Calculated properties

[ωB97M-V//ωB97X-D3(BJ)] gaseous SiF2(NEtMe), name: (ethylmethylamido)difluorosilicon: contribution of silicon 3s atomic orbitals to the molecular orbital that loses an electron on vertical ionization = 29 %, contribution of silicon 3p atomic orbitals to the molecular orbital that loses an electron on vertical ionization = 26 %, contribution of nitrogen 2p atomic orbitals to the molecular orbital that loses an electron on vertical ionization = 21 %, contribution of fluorine 2p atomic orbitals to the molecular orbital that loses an electron on vertical ionization = 10 %, share of the vertical-ionization hole orbital not accounted for by the isolated atoms' occupied shells = 6 %, RMS radius of the vertically ionized orbital = 1.8 Å